{"formula": "cubic Lu₃SnC (lutetium tin carbide)", "sg": "Pm-3m", "case": "structure optimized with r2SCAN", "xc": "HSE06 + Boltzmann transport with a constant mean free path", "remark": "the same calculation in r2SCAN missed its lab check", "ordinary weak-field Hall coefficient at 295 K (negative if electron-like) [×10⁻¹⁰ m³/C]": -6.81}
{"formula": "H-covered Ge(111)", "case": "reaction SiH3(g) + H* → SiH4(g) (abstraction by a radical) at a surface Ge atom, 1.25 nm² simulation cell", "xc": "HSE06-D3(BJ)//r2SCAN+rVV10 with a ωB97M-V cluster correction", "remark": "r2SCAN+rVV10 missed its lab check on barriers; its electronic state is in doubt; no saddle was found; the barrier from the intact adsorbed state is unknown", "overall barrier (largest rise from any state to a later one, desorption included) [eV]": 0.21}
{"formula": "gas-phase reaction Se(OtBu)2 + NH3 → Se(NH2)(OtBu) + tBuOH", "xc": "ωB97M-V", "magnitude of the transition state's imaginary frequency [cm-1]": 226, "N-H distance in the transition state (breaking bond) [Å]": 1.525, "Se-O distance in the transition state (breaking bond) [Å]": 2.053, "O-H distance in the transition state (forming bond) [Å]": 1.042, "Se-N distance in the transition state (forming bond) [Å]": 2.093}
{"formula": "V_N near the interfaces of Si₃N₄ on polar-terminated Al₀.₂₅Ga₀.₇₅N", "case": "5.8 Å into the Al₀.₂₅Ga₀.₇₅N from interface 2 (N-face (000-1) Al₀.₂₅Ga₀.₇₅N against Si₃N₄), site bonded to 2 Al + 2 Ga", "xc": "hybrid DFT (HSE06)", "remark": "one site in one model", "net spin moment (charge state +2) [μB]": 1, "shortest distance across the vacancy, Ga-Ga (charge state +2) [Å]": 3.45, "largest Hirshfeld spin of one atom, on Ga (charge state +2) [μB]": 0.19}
{"formula": "tin at the coincidence-lattice interface of rhodium (111) with the aluminum-terminated (0001) face of α-phase Al₂O₃", "case": "solute on an Rh site 3.2 Å from the interface, one per 0.75 nm², 3:1 cell match, 30° rotation, Al₂O₃ strain -2.2% and -2.2%", "xc": "DFT (r2SCAN)", "remark": "not checked against measurements; an idealized interface, with no sites tried inside the Al2O3; the cell's two interfaces act on each other across the thin layer; a lower structure may exist; a lower, rearranged form isn't counted; the host has moments that may be an artifact", "segregation energy from a substitutional site in bulk Rh (negative if bound) [eV]": -0.23}
{"formula": "gaseous CdBr⁺", "case": "singlet, cation of: cadmium monobromide", "xc": "ωB97X-D3(BJ)", "Cd-Br distance [Å]": 2.360}
{"formula": "zb-AlN:Mg,Sn with Mg on 4.17% and Sn on 4.17% of cation sites", "case": "unstressed, disorder represented by a single Al₄₄Mg₂Sn₂N₄₈ quasirandom cell", "xc": "HSE06 on r2SCAN+rVV10 geometries", "remark": "not checked against measurements", "highest filled level relative to the wurtzite phase's (aligned at the anions) [eV]": 0.56, "lowest empty level relative to the wurtzite phase's (aligned at the anions) [eV]": -0.60}
{"formula": "monoclinic HfO₂", "case": "complex formed by a N dopant on an O site and a N dopant on an O site, charge state +3, 3-fold coordinated O site, C1 symmetry", "xc": "PBEsol at r2SCAN's lattice", "bond length N-N (at the defect) [Å]": 1.186}